First-principles data

[DD-RSH-CAM] 3R-MoS₂ [R3m], Co-on-Mo substitution (Co_{Mo}) (remark: less sure for a partly filled d or f shell; this method missed its lab check): transition level above valence band (0/-1) = 0.31 eV, transition level below conduction band (0/-1) = 1.07 eV, transition level above valence band (-1/-2) = 0.84 eV, transition level below conduction band (-1/-2) = 0.55 eV
[HSE06] Ge, Mg at a substitutional site (Mg_{Ge}), lowest-energy configuration for each charge state: transition level above valence band (-1/-2) = 0.19 eV, pressure coefficient of the transition level's height above the valence band (-1/-2) = 7 meV/GPa, pressure coefficient of the transition level's depth below the conduction band (-1/-2) = 43 meV/GPa; vs measured: Ge (Fd-3m): defect level above the valence band = 35.85 meV (for Mg, neutral double acceptor, optical absorption and/or photoconductivity)
[HSE06] adatom of Se on the Se face on free-standing monolayer MoSSe (Janus 2H) (remark: such values missed their lab check): transition level above valence band (0/-1) = 2.32 eV, transition level below conduction band (0/-1) = -0.21 eV, transition level relative to the vacuum level (0/-1) = -3.75 eV
[HSE06] B₄C [Cm], Cu interstitial defect (Cuᵢ) (remark: a lower state may be missing; less sure for a partly filled d or f shell; the host's gap may be too narrow; this method missed its lab check): transition level above valence band (+1/-1) = 2.97 eV, transition level below conduction band (+1/-1) = 0.83 eV
[r²SCAN+rVV10 with spin–orbit coupling] a vacancy of S in free-standing monolayer 1T-SnS2 (remark: such values missed their lab check): transition level above valence band (0/-1) = 2.20 eV, transition level below conduction band (0/-1) = -0.24 eV, transition level relative to the vacuum level (0/-1) = -4.92 eV, transition level above valence band (-1/-2) = 2.68 eV, transition level below conduction band (-1/-2) = -0.72 eV, transition level relative to the vacuum level (-1/-2) = -4.44 eV
[HSE06] Si2N2O [Cmc21], Fe on Si's site, in its lowest form at each charge (remark: not checked against measurements): transition level above valence band (0/-1) = 1.09 eV, pressure coefficient of the transition level's height above the valence band (0/-1) = 41 meV/GPa, pressure coefficient of the transition level's depth below the conduction band (0/-1) = 17 meV/GPa
[r²SCAN+rVV10] Mo on an inner site of N in free-standing monolayer MoSi2N4 (remark: such values missed their lab check): transition level above valence band (+1/0) = 0.03 eV, transition level below conduction band (+1/0) = 1.88 eV, transition level relative to the vacuum level (+1/0) = -5.44 eV, transition level above valence band (0/-1) = 1.66 eV, transition level below conduction band (0/-1) = 0.25 eV, transition level relative to the vacuum level (0/-1) = -3.81 eV
[HSE06] trigonal Te, Al interstitial defect (Alᵢ) (remark: an unsure finite-size correction; a lower state may be missing; spin-orbit coupling matters here, and is left out; this method missed its lab check): transition level above valence band (+1/0) = 0.45 eV, transition level below conduction band (+1/0) = 0.27 eV
[DD-RSH-CAM] 2H-WS₂, Co interstitial defect (Coᵢ) (remark: a lower state may be missing; less sure for a partly filled d or f shell; this method missed its lab check): transition level above valence band (+2/+1) = 0.46 eV, transition level below conduction band (+2/+1) = 1.16 eV, transition level above valence band (+1/0) = 1.43 eV, transition level below conduction band (+1/0) = 0.19 eV
[DD-RSH-CAM] ZrHfO₄ [P2₁], P interstitial defect (Pᵢ), ordered alloy (remark: a lower state may be missing; the guest may have taken a host atom's site; this method missed its lab check): transition level above valence band (-1/-3) = 4.74 eV, transition level below conduction band (-1/-3) = 2.01 eV
[HSE06] wurtzite CdSe [P6₃mc], C interstitial defect (Cᵢ) (remark: a lower state may be missing; spin-orbit coupling matters here, and is left out; this method missed its lab check): transition level above valence band (+3/+1) = 0.45 eV, transition level below conduction band (+3/+1) = 1.13 eV, transition level above valence band (+1/0) = 1.06 eV, transition level below conduction band (+1/0) = 0.52 eV
[HSE06] MgO, Sc-on-Mg substitution (Sc_{Mg}), lowest-energy configuration for each charge state (remark: not checked against measurements): transition level above valence band (+1/0) = 6.27 eV, pressure coefficient of the transition level's height above the valence band (+1/0) = 12 meV/GPa, pressure coefficient of the transition level's depth below the conduction band (+1/0) = 53 meV/GPa
[HSE06] sapphire (Al₂O₃), P-on-Al substitution (P_{Al}), M_tot = 0 μ_B at q = +2, M_tot = 1 μ_B at q = +1 (remark: one charge is never the lowest (negative U)): transition level above valence band (+2/+1) = 5.14 eV, transition level below conduction band (+2/+1) = 2.97 eV
[HSE06 + a hydrogenic model with r²SCAN's band mass] InAs, Li interstitial defect (Liᵢ) (remark: a lower state may be missing; spin-orbit coupling matters here, and is left out; this method missed its lab check): transition level above valence band (+1/0) = 0.43 eV, transition level below conduction band (+1/0) = 0.00 eV
[HISS] GaAs, Ti-on-Ga substitution (Ti_{Ga}), M_tot = 0 μ_B at q = +1, M_tot = 1 μ_B at q = 0 (remark: this method missed its lab check): transition level above valence band (+1/0) = 0.07 eV, transition level below conduction band (+1/0) = 1.65 eV; vs measured: GaAs (F-43m): defect level above the valence band = 0.6 eV (for Ti, donor, Ti3+/Ti4+, Ga site, capacitance spectroscopy), defect level below the conduction band = 1 eV (for Ti, donor, substitutional, DLTS and capacitance transient)
[r²SCAN with HSE06 band edges] 4H-SiC [P6₃mc], Ru interstitial defect (Ruᵢ) (remark: a lower state may be missing; less sure for a partly filled d or f shell; the host's gap may be too narrow): transition level above valence band (-1/-2) = 2.58 eV, transition level below conduction band (-1/-2) = 0.55 eV